Simulation summary

Formula & System & Method & Remark & Result \\
\hline
pristine Ru(0001) & reaction Hf(NMe2)4 → C8H23HfN4* + H* (by C-H scission; Hf(NMe2)4 = tetrakis(dimethylamido)hafnium) at a full inhibitor layer of butanal (bound by butanal → C4H7O* + ½ H2; 3.8 per nm²), A = 1.57 nm² per cell & optB88-vdW//r²SCAN+rVV10 & not checked against measurements; a product has no bond to the surface, and might desorb & ΔE$_{rxn}$ (separated reactants → adsorbed products) -0.10 eV \\
the reaction SiClN(CH3)2* → N(CH3)2* + SiCl* on Si-terminated Mo3Si(110) & - & rev-vdW-DF2 & not checked against measurements & energy of reaction with all species adsorbed separately 0.33 eV \\
dried a-SiO$_2$ substrate with strained Si exposed at the surface and free OH at 1.4 groups/nm² & reaction MoO2Cl2 → MoO2Cl2* (in which the surface's O-Si bond parts) at a full inhibitor layer of butanethiol (bound by BuSH → C4H9S* + H*; 0.7 per nm²), A = 1.45 nm² per cell & r²SCAN+rVV10 & not checked against measurements; one patch of a glass that a learned potential made; the slab has a lower form & ΔE$_{rxn}$ (separated reactants → adsorbed products) -1.60 eV \\
Mo(NH)Cl$_2$* + H* → Mo(NH)Cl* + HCl* on the Mo/N-terminated β-Mo$_2$N(001) surface & - & RPBE//rev-vdW-DF2 & this method puts whole depositions too far uphill & energy of reaction with all species adsorbed separately 1.45 eV \\
clean TiN(100) surface & reaction [C2H6N]* + Ru(PhEt)(Et-chd) → [C2H6N]Ru(PhEt)* + Et-chd (Ru(PhEt)(Et-chd) = (1-ethyl-1,4-cyclohexadiene)(ethylbenzene)ruthenium) at a full inhibitor layer of bis(dimethylamino)dimethylsilane (bound by SiMe2(NMe2)2 → SiC4H12N* + C2H6N*; 1.1 per nm²), A = 1.78 nm² per cell & r²SCAN+rVV10 & not checked against measurements; a spectator ligand has slipped on or left its metal & reaction energy between isolated reactants and isolated products 0.26 eV \\
(2×1)-reconstructed Si$_{0.5}$Ge$_{0.5}$(100) with each dimer atom capped by one H & reaction aniline → NHPh* + H* (by N-H scission, opening one of the surface's Si-Ge bonds), A = 1.22 nm² per cell & optB88-vdW//r²SCAN+rVV10 & not checked against measurements; one random arrangement of the alloy & ΔE$_{rxn}$ (separated reactants → adsorbed products) -0.59 eV \\
amorphous HfO$_2$ network & reaction Hf-O + HCl → Hf-Cl + H-O of one molecule with one Hf-O bond, for one 2.12 Å bond chosen as representative, with 6 O around the Hf under attack and 4 Hf around the leaving O, at 89°, 102° and 137° to the bond & r²SCAN on r²SCAN+rVV10 geometries & the same calculation in r2SCAN+rVV10 missed its lab check on reaction energies; a learned potential made the glass; other bonds change too; the search is unsure in glasses with a metal; the molecule falls apart with no barrier & energy of the product minus that of the free molecule plus the empty glass 2.05 eV \\
SiFI* → SiF* + I* on the Si-terminated (10-11) surface of hexagonal MoSi$_2$ & - & optB88-vdW//rev-vdW-DF2 & not checked against measurements; the surface itself rearranges & energy of reaction with all species adsorbed separately -0.42 eV \\
the reaction MoH2Cp2* + O* → MoH2(Cp)* + cyclo[CH(O)CHCHCHCH]* on Mo(321) & - & optB88-vdW//rev-vdW-DF2 & this method puts whole depositions too far uphill & energy of reaction with all species adsorbed separately 0.38 eV \\
(001)-(2×1) surface of Si, clean away from the reaction site & reaction Si2H5* → SiH(SiH3)* + H* (decomposition of an adsorbed fragment; the group's H moves to a surface Si atom that is two bonds from its site, and its Si atom bonds to a surface Si atom that is two bonds from its site) at the two atoms of one dimer (Si-Si2H5 and Si-H), A = 2.36 nm² per surface cell & HSE06-D3(BJ)//r²SCAN+rVV10 & not checked against measurements; a bare dimer is flat rather than buckled in some state; its electronic state is in doubt & ΔE$_r$ to the product at the lowest-energy site found -0.76 eV \\
SiH$_2$OC(CH$_3$)(CHC(CH$_3$)(O))(a) fragmentation to acac(a) + SiH$_2$(a) on (011)-oriented IrSi with a terminating layer of Si (axes chosen so that b < a < c) & acac: acetylacetonate & r²SCAN+rVV10//rev-vdW-DF2 & not checked against measurements & energy of reaction with all species adsorbed separately 0.47 eV \\
the reaction Al(N(CH3)2)2(EtCp)* → Al(N(CH3)2)2* + (EtCp)* on Al/Ni-terminated NiAl(110) & - & rev-vdW-DF2 & this method puts whole depositions too far uphill & energy of reaction with all species adsorbed separately -0.01 eV \\
cyclo[C(CHCH$_3$)CCCHCH]* ⟶ cyclo[C(CHCH$_2$)CCCHCH]* + H* on NiSi$_2$(111) with Si termination & - & RPBE//rev-vdW-DF2 & not checked against measurements & energy of reaction with all species adsorbed separately 0.41 eV \\
the reaction CCN* → CN* + C* on Al-terminated Al3Ta(110) & - & optB88-vdW//rev-vdW-DF2 & not checked against measurements & energy of reaction with all species adsorbed separately 1.24 eV \\
reaction (Cp)* → CHCHCHCHCH* on Ni-terminated δ-Ni2Si(100) (axes b < a < c) & - & optB88-vdW//rev-vdW-DF2 & not checked against measurements & energy of reaction with all species adsorbed separately 0.87 eV \\
surface reaction c-C6(ads) → chain-C6(ads) on TaSi$_2$(10-12) with Si termination & chain-C6: a chain of bare carbon atoms, ring-C6: a ring of bare carbon atoms & r²SCAN+rVV10//rev-vdW-DF2 & not checked against measurements; the surface itself rearranges & energy of reaction with all species adsorbed separately -1.05 eV \\
conversion of the adsorbates Al(CH$_3$CH(CH$_2$)CH$_3$)3Cl and RuCl(CO)$_3$ into the adsorbates Al(CH$_3$CH(CH$_2$)CH$_3$)2Cl and Ru(CH$_3$CH(CH$_2$)CH$_3$)Cl(CO)$_3$ on RuAl(100) terminated by aluminum & - & r²SCAN+rVV10//rev-vdW-DF2 & this method puts whole depositions too far uphill & energy of reaction with all species adsorbed separately 0.30 eV \\
the reaction Co(acac)* → Co(CH3C(O)CHC(CH2)O)* + H* on Si-terminated CoSi2(111) & acac: acetylacetonate & optB88-vdW//rev-vdW-DF2 & this method puts whole depositions too far uphill & energy of reaction with all species adsorbed separately -0.14 eV \\
Cu2O(100) with 5.6 bridging OH per nm² (a model of copper's native oxide), carrying the product of O-H* + Ru(PhEt)(Et-chd) → O-Ru(PhEt)(Et-chd·H)* & reaction Ru(PhEt)(Et-chd·H)* + H2 → RuH(PhEt)* + Et-chd·H2, 1.43 nm² cell & r²SCAN+rVV10 & not checked against measurements & reaction energy between isolated reactants and isolated products -0.74 eV \\
pristine W(110) & reaction MoCl5 → MoCl4* + Cl* at a full inhibitor layer of aniline (bound by aniline → C6H6N* + ½ H2; 2.0 per nm²), A = 1.48 nm² per cell & r²SCAN+rVV10 & not checked against measurements; other bonds change too & ΔE$_{rxn}$ (separated reactants → adsorbed products) -5.10 eV \\
the reaction SiF2CH3* → SiFCH3* + F* on Co/Si-terminated CoSi(100) & - & rev-vdW-DF2 & not checked against measurements & energy of reaction with all species adsorbed separately 0.48 eV \\
the reaction CH2NH2* → CH2NH* + H* on Ir(111) & - & rev-vdW-DF2 & not checked against measurements & energy of reaction with all species adsorbed separately 0.15 eV \\
splitting of Al(CH$_3$)F* into co-products AlF* and CH$_3$* on the (111) face of rhodium & - & RPBE//rev-vdW-DF2 & this method puts whole depositions too far uphill & energy of reaction with all species adsorbed separately -0.04 eV \\
bare Cu(111) & reaction HfCp(NMe2)3 → Hf(C5H5)(NMe2)2* + NMe2* (HfCp(NMe2)3 = (cyclopentadienyl)tris(dimethylamido)hafnium) at a full inhibitor layer of 3-hexyne (bound by hexyne → C6H9* + ½ H2; 2.7 per nm²), less one molecule per cell,, 1.48 nm² cell & rev-vdW-DF2//r²SCAN+rVV10 & not checked against measurements; the inhibitors move aside, over an unknown barrier & ΔE$_{rxn}$ (separated reactants → adsorbed products) 1.04 eV \\
Mo native oxide, modeled as a-MoO$_3$ with 4.1 OH/nm² & reaction O-H* + Ru(tmm)(CO)3 → O-Ru(CO)3(tmm·H)* (Ru(tmm)(CO)3 = tricarbonyl(trimethylenemethane)ruthenium) at a full inhibitor layer of acetic acid (bound by AcOH + OH* → C2H3O2* + H2O; 4.1 per nm²), less one molecule per cell,, A = 1.46 nm² per cell & HSE06-D3(BJ)//r²SCAN+rVV10 & not checked against measurements; a structure isn't fully relaxed; one patch of a glass that a learned potential made; the reference layer relaxed to a lower form & ΔE$_{rxn}$ (separated reactants → adsorbed products) -0.77 eV \\
SiH$_2$F(ads) → SiHF(ads) + H(ads) on Ti$_5$Si$_3$(0001) with mixed Si/Ti termination & - & rev-vdW-DF2 & not checked against measurements; the program warned about an electronic state & energy of reaction with all species adsorbed separately -0.67 eV \\
CH$_3$NHCH$_2$CH(a) → CH$_3$NHCH$_2$C(a) + H(a) on the Ni(111) facet & - & rev-vdW-DF2 & not checked against measurements & energy of reaction with all species adsorbed separately -0.23 eV \\
surface reaction AlH(CH$_3$)$_2$_ads → AlH(CH$_3$)_ads + CH$_3$_ads at the Al/Ir-terminated (110) surface of IrAl & - & rev-vdW-DF2 & this method puts whole depositions too far uphill; a bond is so stretched that an adsorbate may be little more than its pieces & energy of reaction with all species adsorbed separately -0.35 eV \\
the reaction cyclo[CH(SiI3)CHCHCHCH]* → cyclo[CH(SiI2)CHCHCHCH]* + I* on Si-terminated C54-TiSi2(111) & - & optB88-vdW//rev-vdW-DF2 & not checked against measurements & energy of reaction with all species adsorbed separately -0.92 eV \\
reaction Ta(N(CH3)2)5(NH2)* → Ta(N(CH3)2)4(NH2)* + N(CH3)2* on N-terminated ε-TaN(10-11) & - & RPBE//rev-vdW-DF2 & this method puts whole depositions too far uphill & energy of reaction with all species adsorbed separately -2.84 eV \\
amorphous Si$_3$N$_4$ with 4.3×10¹⁴ cm⁻² NH$_2$ and 4.3×10¹⁴ cm⁻² NH & reaction [C2H2O2]H* + RuO4 → [C2H2O2]ORuO2(OH)* at a full inhibitor layer of acetic acid (bound by AcOH + NH2* → C2H3O2* + NH3; 4.3 per nm²), A = 1.16 nm² per cell & optB88-vdW//r²SCAN+rVV10 & not checked against measurements; its edge-sharing tetrahedra may be unusually reactive; one patch of a glass that a learned potential made; the slab has a lower form & ΔE$_{rxn}$ (separated reactants → adsorbed products) -0.99 eV \\
SiOₓ glass (x = 1.5, simulated as Si$_{44}$O$_{66}$) & reaction Si-Si + NH3 → Si-NH2 + H-Si of one molecule with one Si-Si bond, at one 2.42 Å bond selected for low transition-state energy, attacked Si coordinated by 2 O and 2 Si, leaving Si by 2 O and 2 Si, its other bonds at 102°, 111° and 117° to the breaking bond & r²SCAN on r²SCAN+rVV10 geometries & the same calculation in r2SCAN+rVV10 missed its lab check on reaction energies; the glass is a bond-switching model & energy of the product minus that of the free molecule plus the empty glass -1.02 eV \\